## TaMoRu5Co in I4mm, tetragonal
BEEF-vdW results
remark: doubtful: it includes the strain energy of another functional's geometry
E_mix (ref. Ta2Ru5Co and Mo2Ru5Co, both P4/mmm): -3.255 meV/atom

## Ta3MoRu10Co2 in I4/mmm
BEEF-vdW results
remark: doubtful: it includes the strain energy of another functional's geometry
E_mix (ref. Ta2Ru5Co and Mo2Ru5Co, both P4/mmm): -2.749 meV/atom